DFT results

When a surface Hf atom (bonded to 6 O, and to Co of the adsorbate; 1.1 Å below the adsorbate-free surface's top heavy atom) beside intact adsorbed CoCp(CO)2 on clean (001)-oriented monoclinic HfO<sub>2</sub> surface (θ = 0.95 nm⁻²) is calculated with r2SCAN ΔSCF on r2SCAN+rVV10 geometries (remark: its lab check passed, but had no case like this; the surface is metastable, as it has a lower form; a bond of the surface opens; less sure, as electrons probably drifted into a level that the hole pulls down; less sure for a transition metal in a compound), the core-level Hf 4f7/2 binding-energy shift (relative to the substrate's own line) is -0.30 eV and the final-state (screening) part of the Hf 4f7/2 shift (relative to the substrate's own line) is -0.18 eV.